1. InGaZnO₄ (amorphous), Zn atom (bonded to 5 O; to 4 O without the defect; 2.32 Å from the defect) at interstitial H (charge +1; as a hydroxyl; nearest metals Zn at 2.3 Å, Zn at 2.3 Å, Zn at 2.5 Å, In at 2.6 Å and Ga at 2.9 Å): r2SCAN meta-GGA (remark: such values missed their lab check; a learned potential made the glass) quadrupole coupling C_Q of ⁶⁷Zn -17.7 MHz, field-gradient asymmetry η 0.48